We ran hybrid DFT (HSE06) on Mg₂SnGeP₄ (I4̄) (temperature: 300) and found that its κ_L along c at 300 K (HSE06, phonon BTE) is 20.08 W m⁻¹ K⁻¹.
We ran hybrid DFT (HSE06) on CaHgO2 (R-3m) (temperature: 300) and found that its κ_L along c at 300 K (HSE06, phonon BTE) is 18.42 W m⁻¹ K⁻¹.
We ran hybrid DFT (HSE06) on potassium lithium phosphide (KLi₂P) (Pmmn) (temperature: 300) and found that its κ_L along c at 300 K (HSE06, phonon BTE) is 1.59 W m⁻¹ K⁻¹.
We ran hybrid DFT (HSE06) on NdCuOTe (P4/nmm) (temperature: 300) and found that its κ_L along c at 300 K (HSE06, phonon BTE) is 0.75 W m⁻¹ K⁻¹.